Simulation summary

Q: What does HSE give for a La-site vacancy (V_La) in A-type La2O3 (remark: the host may rearrange around v_La(0))?
A: The defect magnetic moment μ in the q = 0 state is 1 Bohr magnetons.

Q: What does HSE give for a (100) slab of beryllium sulfide (BeS) (P42/mnm) (top layer Be, then S, from the bulk band edges)?
A: The electron affinity (EA) is 2.84 eV.

Q: What does r²SCAN give for a (10-12) slab of nickel manganese selenide (NiMnSe2) (P-3m1) (top layer Se, then NiMn)?
A: The average surface stress (fxx + fyy)/2 (positive in tension) is 1.8 N/m.

Q: What does HSE give for the (110) Ag5S4Sb surface (Cmc21) (top layer a half-occupied layer of Ag, then a half-occupied layer of S, a half-occupied layer of S, a half-occupied layer of Ag and Ag, from the bulk band edges)?
A: The valence band maximum below the vacuum level is 6.15 eV.